Simulation summary

Y3Mg2AgAu2In (Amm2) / r2SCAN / formation energy from the elements -0.67 eV/atom